First-principles data

When hydrogen at an interstitial site neighboring substitutional lanthanum on the aluminum site (H_i–La_Al) in α-aluminum(III) oxide [R-3c] (charge -1, atom: Al with 6 O at 1.74 to 2.14 Å, 3.4 Å from the defect) is calculated with r²SCAN, the ground-state Bader charge of Al is 2.50 e and the defect-induced change in the Bader charge on aluminum is -0.01 e.